Simulation summary

Within DFT (PBEsol), ZnPdP4 (Pc, No. 7) (uniaxial strain ε = -3% along [001]) is found to have an atomic volume of 16.4 Å3/atom.
hexagonal-diamond Ge (P63/mmc) (+1% uniaxial strain along [11-20]) was studied in Tersoff (force field), where its strain energy equals 1.007 meV atom⁻¹ and its uniaxial stress (tension positive) equals 1.428 GPa.